Calculated properties

r2SCAN gives Ta3VIr4 (space group P2/m) a nearest neighbours (Ta–V) of 2.68 Å and a nearest neighbours (Ta–Ir) of 2.72 Å.
r2SCAN gives Na4CaP6O18 (space group C2/c) a nearest neighbours (P–O) of 1.48 Å, a nearest neighbours (Ca–O) of 2.34 Å and a nearest neighbours (Na–O) of 2.35 Å.